HSE06 on r2SCAN+rVV10 geometries run on wurtzite AlN with substitutional Hf (4.17% of cations) and substitutional C (4.17% of anions), zero stress, one Al46Hf2C2N46 SQS supercell, coherent switching path through the planar layered-hexagonal structure (remark: not checked against measurements) finished: ferroelectric switching barrier = 203.1 meV per formula unit
LDA run on Ce-substituted Pca2₁ Hf0.5Zr0.5O2, 6.25% of cation sites, (111) film biaxially strained by -3%, one Hf15Zr15Ce2O64 SQS, P reversal in 32 f.u., lowest path found, path unconstrained (remark: not checked against measurements; the path passes a structure below both polar states) finished: ferroelectric switching barrier = 5.7 meV per formula unit
PBEsol run on Ge-doped o-ZrO2 (Pca2₁) at 12.5% cation substitution with clustered dopants, uniform switching with interconversion of polar and spacer layers, Zr28Ge4O64 supercell, no external stress (remark: not checked against measurements) finished: ferroelectric switching barrier = 17.4 meV per formula unit, relative energy of the reversed state (initial state = 0, dopants not redistributed) = 5.1 meV per formula unit, ferroelectric polarization Ps along c, half of the total reversal 2P_s = 38.0 μC cm⁻²
r2SCAN+rVV10 run on polar orthorhombic (Pca2_1) HfO2, La on 6.25% of cation sites, Sc on 6.25% of cation sites, compensating O vacancies on 3.12% of O sites, 0 GPa, one Hf28La2Sc2O62 quasirandom supercell, spatially uniform +P to −P switching, tetragonal pathway (remark: not checked against measurements; the tetragonal structure is no minimum here, so the path may pass by others) finished: ferroelectric switching barrier = 74.8 meV per formula unit, relative energy of the reversed state (initial state = 0, dopants not redistributed) = 45.0 meV per formula unit, ferroelectric polarization Ps along c, half of the total reversal 2P_s = 44.7 μC cm⁻²
r2SCAN run on polar orthorhombic (Pca21) Hf0.5Zr0.5O2 with Si on 3.12% of the cation sites, stress-free, one quasi-random Zr16Hf15SiO64 cell, lowest unconstrained path found for polarization reversal in 32 formula units (remark: not checked against measurements) finished: ferroelectric switching barrier = 14.0 meV per formula unit
r2SCAN run on wurtzite Al0.67Sc0.33N with Ca on 12.5% of the cation sites and compensating vacancies on 4.17% of the N sites, stress-free, one quasi-random Al26Sc16Ca6N46 cell, uniform polarization reversal through the layered hexagonal structure (remark: not checked against measurements) finished: ferroelectric switching barrier = 53.0 meV per formula unit, relative energy of the reversed state (initial state = 0, dopants not redistributed) = 12.7 meV per formula unit, ferroelectric polarization Ps along c, half of the total reversal 2P_s = 77.3 μC cm⁻²
r2SCAN+rVV10 run on vacancy-compensated Sc-doped Pca2₁ ZrO2, Sc on 6.25% of cation sites and vacancies on 1.56% of O sites, (111) thin film, in-plane biaxial strain -2%, one Zr30Sc2O63 quasirandom supercell, homogeneous ferroelectric switching along the Pbcm path in which O²⁻ penetrates the cation planes (remark: not checked against measurements) finished: ferroelectric switching barrier = 120.3 meV per formula unit, relative energy of the reversed state (initial state = 0, dopants not redistributed) = 6.4 meV per formula unit, ferroelectric polarization Ps along c, half of the total reversal 2P_s = 65.4 μC cm⁻², spontaneous polarization Ps perpendicular to the film plane = 39.0 μC cm⁻²
LDA run on Mg-doped wurtzite ZnO with Mg on 50% of cation sites, +3% biaxially strained (0001) film, disorder represented by a single Zn24Mg24O48 SQS, concerted polarization flip through the flat-layered hexagonal structure (remark: not checked against measurements) finished: ferroelectric switching barrier = 28.5 meV per formula unit, relative energy of the reversed state (initial state = 0, dopants not redistributed) = 0.1 meV per formula unit
HSE06 on r2SCAN+rVV10 geometries run on polar orthorhombic (Pca21) ZrO2 with Y on 6.25% of the cation sites and Ta on 6.25% of the cation sites, (001) thin film, in-plane biaxial strain 0%, one Zr28Y2Ta2O64 quasirandom supercell, homogeneous ferroelectric switching along the Pbcm path in which O²⁻ penetrates the cation planes (remark: not checked against measurements) finished: ferroelectric switching barrier = 163.4 meV per formula unit
LDA run on polar orthorhombic (Pca21) Hf0.5Zr0.5O2 with Ti on 6.25% of the cation sites, stress-free, one quasi-random Hf15Zr15Ti2O64 cell, lowest unconstrained path found for polarization reversal in 32 formula units (remark: not checked against measurements) finished: ferroelectric switching barrier = 50.6 meV per formula unit
PBEsol run on polar orthorhombic (Pca21) Hf0.5Zr0.5O2 with Be on 6.25% of the cation sites and compensating vacancies on 3.12% of the O sites, stress-free, one quasi-random Hf15Zr15Be2O62 cell, uniform polarization reversal with oxygen crossing the cation planes, through Pbcm (remark: not checked against measurements) finished: ferroelectric switching barrier = 179.1 meV per formula unit, relative energy of the reversed state (initial state = 0, dopants not redistributed) = 49.2 meV per formula unit, ferroelectric polarization Ps along c, half of the total reversal 2P_s = 68.1 μC cm⁻²
HSE06 on r2SCAN+rVV10 geometries run on Ga-doped wurtzite Al0.75Sc0.25N with Ga on 8.33% of cation sites, (0001) film biaxially strained by -1%, one Al32Sc12Ga4N48 SQS, P reversal in 48 f.u., lowest path found, path unconstrained (remark: not checked against measurements) finished: ferroelectric switching barrier = 81.9 meV per formula unit